Calculated properties

SrNiSi₃ [I4mm]
functional: r2SCAN
elongation ratio of the Wulff shape: 1.17
flatness of the minimum-surface-energy crystal shape: 1
dominant facet family's share of the equilibrium crystal shape (ECS) area: 38 %
weighted surface energy of the Wulff shape: 1.01 J m-2
nanoparticle formation energy (size 5 nm): -0.312 eV/atom
sphericity of the Wulff shape: 0.95

Li₂HgSnSe₄ [I4̄2m]
functional: r2SCAN+rVV10
remark: with most of the surface rearranged
elongation ratio of the Wulff shape: 1
flatness of the minimum-surface-energy crystal shape: 1.032
dominant facet family's share of the equilibrium crystal shape (ECS) area: 65 %
weighted surface energy of the Wulff shape: 0.48 J m-2
nanoparticle formation energy (size 5 nm): -0.686 eV/atom
sphericity of the Wulff shape: 0.93

Bi₅Ru₂O₁₂ [C2/m]
functional: r2SCAN
elongation ratio of the Wulff shape: 1.14
weighted surface energy of the Wulff shape: 0.482 J m-2

MgZr3Tc2 [P4/mmm]
functional: r2SCAN
elongation ratio of the Wulff shape: 1
flatness of the minimum-surface-energy crystal shape: 1.71
dominant facet family's share of the equilibrium crystal shape (ECS) area: 38.1 %
weighted surface energy of the Wulff shape: 1.61 J m-2
nanoparticle formation energy (size 5 nm): -0.035 eV/atom
sphericity of the Wulff shape: 0.89

V₂B [I4/mcm]
functional: r2SCAN
elongation ratio of the Wulff shape: 1
flatness of the minimum-surface-energy crystal shape: 1.09
dominant facet family's share of the equilibrium crystal shape (ECS) area: 42 %
weighted surface energy of the Wulff shape: 3.49 J m-2
nanoparticle formation energy (size 5 nm): -0.329 eV/atom
sphericity of the Wulff shape: 0.98

In₄Sb₃Se [I4̄2m]
functional: r2SCAN+rVV10
remark: with most of the surface rearranged
elongation ratio of the Wulff shape: 1.12
flatness of the minimum-surface-energy crystal shape: 1
dominant facet family's share of the equilibrium crystal shape (ECS) area: 38 %
weighted surface energy of the Wulff shape: 0.392 J m-2
nanoparticle formation energy (size 5 nm): -0.106 eV/atom
sphericity of the Wulff shape: 0.96

Sm₂Pd₂Cd [P4/mbm]
functional: r2SCAN+rVV10
elongation ratio of the Wulff shape: 1
flatness of the minimum-surface-energy crystal shape: 1.02
dominant facet family's share of the equilibrium crystal shape (ECS) area: 37 %
weighted surface energy of the Wulff shape: 1.30 J m-2
nanoparticle formation energy (size 5 nm): -0.575 eV/atom
sphericity of the Wulff shape: 0.96

Sc₃Ir₂In₃ [P6̄2m]
functional: r2SCAN
elongation ratio of the Wulff shape: 1
flatness of the minimum-surface-energy crystal shape: 1.05
dominant facet family's share of the equilibrium crystal shape (ECS) area: 54 %
weighted surface energy of the Wulff shape: 1.28 J m-2
nanoparticle formation energy (size 5 nm): -0.555 eV/atom
sphericity of the Wulff shape: 0.95

Pt₄Cu₃ [R3]
functional: r2SCAN+rVV10
elongation ratio of the Wulff shape: 1
flatness of the minimum-surface-energy crystal shape: 1.007
weighted surface energy of the Wulff shape: 2.12 J m-2
nanoparticle formation energy (size 5 nm): 0.105 eV/atom
sphericity of the Wulff shape: 0.94

NbAs [I4₁md]
functional: r2SCAN+rVV10
elongation ratio of the Wulff shape: 1
flatness of the minimum-surface-energy crystal shape: 1.02
dominant facet family's share of the equilibrium crystal shape (ECS) area: 27 %
weighted surface energy of the Wulff shape: 2.28 J m-2
nanoparticle formation energy (size 5 nm): -0.511 eV/atom
sphericity of the Wulff shape: 0.97

Zr₆Sb₂N [C2/m]
functional: r2SCAN
elongation ratio of the Wulff shape: 1.12
flatness of the minimum-surface-energy crystal shape: 1.02
dominant facet family's share of the equilibrium crystal shape (ECS) area: 19 %
weighted surface energy of the Wulff shape: 1.559 J m-2
nanoparticle formation energy (size 5 nm): -0.662 eV/atom
sphericity of the Wulff shape: 0.95

BaCr₂O₄ [Pmmn]
functional: r2SCAN
elongation ratio of the Wulff shape: 1.026
flatness of the minimum-surface-energy crystal shape: 1.06
dominant facet family's share of the equilibrium crystal shape (ECS) area: 33 %
weighted surface energy of the Wulff shape: 1.15 J m-2
nanoparticle formation energy (size 5 nm): -2.505 eV/atom
sphericity of the Wulff shape: 0.92

perovskite CaRhO₃ [Pnma]
functional: r2SCAN
elongation ratio of the Wulff shape: 1.01
flatness of the minimum-surface-energy crystal shape: 1.006
weighted surface energy of the Wulff shape: 1.45 J m-2
nanoparticle formation energy (size 5 nm): -1.766 eV/atom
sphericity of the Wulff shape: 0.96

CuCd2GaTe4 [I-42m]
functional: r2SCAN+rVV10
elongation ratio of the Wulff shape: 1.04
flatness of the minimum-surface-energy crystal shape: 1
dominant facet family's share of the equilibrium crystal shape (ECS) area: 60 %
weighted surface energy of the Wulff shape: 0.43 J m-2
nanoparticle formation energy (size 5 nm): -0.289 eV/atom
sphericity of the Wulff shape: 0.92

Y₂Au₂Sn [P4₂/mnm]
functional: r2SCAN+rVV10
elongation ratio of the Wulff shape: 1.01
flatness of the minimum-surface-energy crystal shape: 1
dominant facet family's share of the equilibrium crystal shape (ECS) area: 30 %
weighted surface energy of the Wulff shape: 1.30 J m-2
nanoparticle formation energy (size 5 nm): -0.697 eV/atom
sphericity of the Wulff shape: 0.97

NaSc₃S₄ [P6₃/mmc]
functional: r2SCAN
elongation ratio of the Wulff shape: 1
flatness of the minimum-surface-energy crystal shape: 1.253
weighted surface energy of the Wulff shape: 0.81 J m-2
nanoparticle formation energy (size 5 nm): -1.929 eV/atom
sphericity of the Wulff shape: 0.92